{"formula": "non-crystalline SiO2 with 4.1 surface OH groups per square nanometer", "case": "reaction O-H* + Mo(C6H6)2 → O-Mo(C6H6)(C6H6·H)*, 1.45 nm² cell, gas at 10 Pa", "xc": "transition-state theory on HSE06-D3(BJ)//r2SCAN+rVV10", "remark": "r2SCAN+rVV10 missed its lab check on sticking probabilities; a lower path may exist; a structure isn't fully relaxed; one patch of a glass that a learned potential made; the slab has a lower form", "log10 of the forward rate per site in s⁻¹, ignoring the reverse reaction (250 °C)": -1.6}
{"formula": "amorphous WO3 with 4.1 OH per nm² (a model of tungsten's native oxide)", "case": "reaction BuPO3H2 → PC4H11O3(H)* (in which the surface's O-H bond parts, with what it took from the surface in brackets; BuPO3H2 = butylphosphonic acid), 1.46 nm² cell, gas at 10 Pa", "xc": "transition-state theory on optB88-vdW//r2SCAN+rVV10", "remark": "r2SCAN+rVV10 missed its lab check on sticking probabilities; no saddle was found; one patch of a glass that a learned potential made", "log10 of the forward rate per site in s⁻¹, ignoring the reverse reaction (250 °C)": 4.3}
{"formula": "clean Mo(110) surface", "case": "reaction MoCl5 → MoCl4* + Cl* at a full inhibitor layer of N,N-dimethylaniline (bound by PhNMe2 → C8H10N* + ½ H2; 2.0 per nm²), 1.54 nm² cell, gas at 10 Pa", "xc": "transition-state theory on optB88-vdW//r2SCAN+rVV10", "remark": "not checked against measurements; with estimated vibrations", "log10 of the forward rate per site in s⁻¹, ignoring the reverse reaction (400 °C)": 4.1}
{"formula": "clean W(110) surface", "case": "reaction HfCl4 → HfCl3* + Cl* at a full inhibitor layer of methanethiol (bound by MeSH → CH3S* + ½ H2; 8.1 per nm²), 1.48 nm² cell, gas at 10 Pa", "xc": "transition-state theory on rev-vdW-DF2//r2SCAN+rVV10", "remark": "not checked against measurements; other bonds change too; the inhibitors move aside, over an unknown barrier; with estimated vibrations", "log10 of the forward rate per site in s⁻¹, ignoring the reverse reaction (250 °C)": 3.9}